Calculations on a substitutional Hf impurity at the Y site (HfY) (site 3 of 3) in Y3ScO6 (space group R3) (site fraction 1/9) with MACE-MPA-0 (machine-learned potential) yield a substitutional energy of 0.1 eV.
Calculations on Fe substituting for Pt in Pt2Si (space group I4/mmm) (1 in 16) with DFT-LDA (remark: doubtful: it includes the strain energy of another functional's geometry) yield a substitutional energy of 0.6 eV.
Calculations on Se substituting for S in Zn2STe (space group R3m) (1 in 7) with DFT-LDA (remark: doubtful: it includes the strain energy of another functional's geometry) yield a substitutional energy of 0.3 eV.
Calculations on a substitutional C impurity at the N site (CN) in Ga2NAs (space group R3m) (site fraction 1/7) with GGA-PBE (remark: doubtful: it includes the strain energy of another functional's geometry) yield a substitutional energy of 0.9 eV.
Calculations on a substitutional Ti impurity at the Bi site (TiBi) in Li2NbBiO6 (space group R3) (site fraction 1/4) with r2SCAN meta-GGA (remark: doubtful: it includes the strain energy of another functional's geometry) yield a substitutional energy of -5.9 eV.
Calculations on As substituting for Si in Si3Ge5 (space group P-43m) (1 in 12) with GGA-PBEsol yield a substitutional energy of 0.6 eV.
With r2SCAN meta-GGA, we obtain for a substitutional Sn impurity at the Al site (SnAl) in YInScAlO6 (space group R3) (site fraction 1/4) a substitutional energy of 5.8 eV.
With r2SCAN meta-GGA, we obtain for Ga substituting for Sn in SnSi3 (space group P-4m2) (1 in 8) a substitutional energy of -0.1 eV.
With r2SCAN+rVV10, we obtain for a substitutional Pb impurity at the Zr site (PbZr) in ZrTi3N4 (space group Pm-3m) (site fraction 1/4) (remark: doubtful: it includes the strain energy of another functional's geometry) a substitutional energy of 8.9 eV.
With rev-vdW-DF2, we obtain for a substitutional Cd impurity at the Pd site (CdPd) (14-fold site) in TiWPd2Si4 (space group P4/mmm) (site fraction 1/8) (remark: doubtful: it includes the strain energy of another functional's geometry) a substitutional energy of 1.8 eV.
Calculations on a substitutional vanadium impurity at the Nb site in NbSi2 (space group P3112) (site fraction 1/9) with GGA-PBE yield a substitutional energy of 0.4 eV.
With rVV10, we obtain for a substitutional Ge impurity at the P site (GeP) (next to 1 Al, 2 B and 1 P) in AlBP2 (space group C2/m) (site fraction 1/24) a substitutional energy of 0.9 eV.